Calculated properties

rev-vdW-DF2//r2SCAN+rVV10 run on clean tungsten (110) surface, reaction [C6H5N]H* + Mo(NtBu)2(NMe2)2 → [C6H5N]Mo(NtBu)2(NMe2)* + HNMe2 (Mo(NtBu)2(NMe2)2 = bis(tert-butylimido)bis(dimethylamido)molybdenum) at a full inhibitor layer of aniline (bound by aniline → C6H6N* + ½ H2; 2.7 per nm²), A = 1.48 nm² per cell (remark: not checked against measurements; from a constrained structure, not a true saddle) finished: transition-state energy relative to the separated reactants = 0.50 eV, activation energy from the adsorbed state = 1.41 eV
HSE06-D3(BJ)//r2SCAN+rVV10 run on OH-terminated amorphous HfO2 (6.7 OH nm⁻²), reaction O-H* + GaMe3 → O-GaMe2* + CH4 (GaMe3 = trimethylgallium) at a full inhibitor layer of (dimethylamino)trimethylsilane (bound by SiMe3(NMe2) + H* → SiC3H9* + C2H7N; 2.5 per nm²), A = 1.19 nm² per cell (remark: not checked against measurements; one patch of a glass that a learned potential made) finished: transition-state energy relative to the separated reactants = -0.19 eV, activation energy from the adsorbed state = 0.67 eV, inhibitor-induced shift in transition-state energy (inhibited minus uninhibited surface, each at its best site) = 0.40 eV, reaction energy to the adsorbed products, relative to the separated reactants = -1.67 eV, reaction energy between isolated reactants and isolated products = -1.64 eV
optB88-vdW//r2SCAN+rVV10 run on clean TiN(100) surface, reaction Mo(CO)6 → Mo(CO)5* + CO* at a full inhibitor layer of octylphosphonic acid (bound by OctPO3H2 → PC8H18O3* + ½ H2; 5.0 per nm²), less one molecule per cell,, A = 1.78 nm² per cell (remark: not checked against measurements; a surface atom is drawn up, over an unknown barrier; from a constrained structure, not a true saddle; its electronic state is in doubt) finished: transition-state energy relative to the separated reactants = 6.28 eV, activation energy from the adsorbed state = 6.98 eV, inhibitor-induced shift in transition-state energy (inhibited minus uninhibited surface, each at its best site) = 7.10 eV